DFT results

compound	symmetry	theory	crystal density [g/cm³]	energy above the convex hull of competing phases [meV per atom]
monoclinic SrCuSe₂O₆	C2/c, No. 15	r2SCAN+U	4.39	-7